Calculated properties

Formula & Space group & Theory & Remark & top zone-centre optical mode [cm^-1] \\
\hline
AlO$_3$Sc & #12 & r2SCAN meta-GGA & without LO-TO splitting & 789 \\